Simulation summary

We ran r2SCAN on Cd substituting for Au in Sr2AuGe3 [Fmmm] (1 in 4) and found that its cell parameter a is 8.706 Å, its unit-cell parameter b is 9.330 Å, its unit-cell parameter c is 14.98 Å, its average distance from the dopant site to its 3 nearest neighbors is 2.577 Å and its atomic volume change ΔΩ/Ω_0 is 1.254 %.
We ran r2SCAN on the W_{Sc} defect (15-fold site) in hexagonal Sc5Si3 [P63/mcm, no. 193] (1 of 30 replaced) and found that its cell parameter a is 7.864 Å, its unit-cell parameter c is 5.779 Å, its average distance from the dopant site to its 15 nearest neighbors is 3.151 Å and its atomic volume change ΔΩ/Ω_0 is -1.583 %.
We ran r2SCAN on the Hf_{Co} defect in C15 TiCo2 [Fd-3m, no. 227] (1 of 16 replaced) and found that its cell parameter a is 6.675 Å, its average distance from the dopant site to its 6 nearest neighbors is 2.427 Å and its atomic volume change ΔΩ/Ω_0 is 4.469 %.
We ran r2SCAN on the Ga_{Ge} defect in cubic Ba2ZrGeO6 [Fm-3m, no. 225] (1 of 4 replaced) and found that its cell parameter a is 8.118 Å, its average distance from the dopant site to its 6 nearest neighbors is 2.004 Å and its atomic volume change ΔΩ/Ω_0 is 1.157 %.
We ran r2SCAN on orthorhombic BaSrAl4O8 [Imm2, no. 44] and found that its cell parameter a is 8.349 Å, its unit-cell parameter b is 9.114 Å and its unit-cell parameter c is 5.086 Å.
When the Cu_{Zn} defect in monoclinic RbNaZnS2 [C2/c, no. 15] (1 of 6 replaced) is calculated with HSE06, the cell parameter a is 8.084 Å, the unit-cell parameter b is 11.82 Å, the unit-cell parameter c is 6.503 Å, the average distance from the dopant site to its 4 nearest neighbors is 2.358 Å and the atomic volume change ΔΩ/Ω_0 is -0.301 %.
We ran r2SCAN on the Rh_{Zn} defect in zinc-blende ZnSe (1 of 16 replaced) and found that its cell parameter a is 5.672 Å, its average distance from the dopant site to its 4 nearest neighbors is 2.493 Å and its atomic volume change ΔΩ/Ω_0 is 0.358 %.
When As substituting for Se (site 7 of 7) in Mg3Zn4Se7 [R3m] (1 in 21) is calculated with HSE06, the cell parameter a is 4.088 Å, the unit-cell parameter c is 71.06 Å, the average distance from the dopant site to its 4 nearest neighbors is 2.615 Å and the atomic volume change ΔΩ/Ω_0 is 0.337 %.
When the Ba_{La} defect in tetragonal LaIn2Sn [P4/mmm, no. 123] (1 of 8 replaced) is calculated with r2SCAN, the cell parameter a is 4.739 Å, the unit-cell parameter c is 4.936 Å, the average distance from the dopant site to its 12 nearest neighbors is 3.449 Å and the atomic volume change ΔΩ/Ω_0 is 1.462 %.
When Cl substituting for O in SrLa2RuO6 [R-3] (1 in 24) is calculated with HSE06, the cell parameter a is 6.171 Å, the unit-cell parameter c is 13.91 Å, the mean separation between the doped site and its nearest neighbour (NN) is 2.306 Å and the atomic volume change ΔΩ/Ω_0 is 3.065 %.
We ran r2SCAN on monoclinic SrYZn2Ga2 [C2/m, no. 12] and found that its cell parameter a is 7.723 Å, its unit-cell parameter b is 4.459 Å and its unit-cell parameter c is 7.795 Å.
When Mg2Cd3S3Se2 [R3m] is calculated with HSE06, the cell parameter a is 4.171 Å, the unit-cell parameter c is 51.26 Å, the volumetric mass density is 4.129 g/cm3, the mean NN distance is 2.538 Å and the shortest interatomic distance d_min is 2.453 Å.